At the r²SCAN+rVV10 level, tetragonal Cu2HgSnTe4 (space group I-42m) (at 300 K) shows a median free path ℓ of the phonons that carry heat of 74 nm, a median heat-carrier speed of 1.6 km/s and a median τ_ph (heat carriers) of 41 ps.
At the DFT-r2SCAN level, triclinic Cu2Mg7O9 (space group P-1) shows a hull distance of 47 meV per atom, a crystal binding energy relative to isolated atoms of 4.96 eV per atom and a ρ_calc of 4.34 g/cm3.
According to DFT-r2SCAN, β-silicon nitride has a square root of the per-axis mean-square displacement (MSD) of Si at 298 K of 0.050 Å and a square root of the per-axis mean-square displacement (MSD) of N at 298 K of 0.060 Å.
At the r²SCAN+rVV10 level, Sr3AlAs3 (space group Cmce) shows an enthalpy of formation of -1.28 eV per atom.